{"compound": "rutile SnO₂", "space_group": "P4₂/mnm", "system": "zinc-gallium pair (Zn_Sn–Ga_Sn), charge -2, spin 1/2, about Cs symmetry, nucleus: O with 1 Ga at 2.09 Å, 1 Sn at 2.14 Å and 1 Zn at 2.29 Å, with the most spin", "method": "DD-PBE0 on HSE06 geometries", "isotropic ¹⁷O HFCC [MHz]": -50.8, "anisotropic part b of the ¹⁷O hyperfine interaction (A∥ = a_iso + 2b) [MHz]": -135, "nuclear quadrupole coupling constant of ¹⁷O [MHz]": -14.3, "N↑ − N↓ in the atom's Voronoi cell [electrons]": 0.936}
{"compound": "monoclinic HfO₂", "space_group": "P2₁/c", "system": "titanium-sulfur pair (Ti_Hf–S_O), charge -1, spin 1/2, on the O site with 3 Hf at a mean 2.08 Å, about C1 symmetry, nucleus: O with 3 Hf at 2.04 to 2.12 Å, 2.97 Å from the atom with the most spin", "method": "HSE06", "isotropic ¹⁷O HFCC [MHz]": -6.39, "anisotropic part b of the ¹⁷O hyperfine interaction (A∥ = a_iso + 2b) [MHz]": -1.49, "nuclear quadrupole coupling constant of ¹⁷O [MHz]": 2.61, "electric field gradient asymmetry parameter": 0.08, "N↑ − N↓ in the atom's Voronoi cell [electrons]": 0.012, "s-projected spin magnetization within the atom's PAW sphere [electrons]": 0.001}
{"compound": "rutile GeO₂", "system": "nickel dopant on a germanium site (Ni_Ge), charge -1, spin 1/2, about D2h symmetry, nucleus: O with 2 Ge at 1.85 to 1.88 Å and 1 Ni at 1.88 Å, 1.88 Å from the atom with the most spin, mean of 4 alike", "method": "HSE06", "isotropic ¹⁷O HFCC [MHz]": -12.5, "anisotropic part b of the ¹⁷O hyperfine interaction (A∥ = a_iso + 2b) [MHz]": 0.94, "nuclear quadrupole coupling constant of ¹⁷O [MHz]": 8.99, "electric field gradient asymmetry parameter": 0.14, "N↑ − N↓ in the atom's Voronoi cell [electrons]": -0.014, "s-projected spin magnetization within the atom's PAW sphere [electrons]": 0.001}
{"compound": "hexagonal La₂O₃", "space_group": "P-3m1", "system": "oxygen-aluminum pair (Oᵢ–Al_La), charge +1, spin 1/2, about C1 symmetry, nucleus: O with 1 O at 1.34 Å and 3 La at 2.57 to 3.18 Å, part of the defect and with the most spin", "method": "PBEsol on HSE06 geometries", "isotropic ¹⁷O HFCC [MHz]": -24.5, "anisotropic part b of the ¹⁷O hyperfine interaction (A∥ = a_iso + 2b) [MHz]": -80.7, "nuclear quadrupole coupling constant of ¹⁷O [MHz]": 14.0, "N↑ − N↓ in the atom's Voronoi cell [electrons]": 0.459}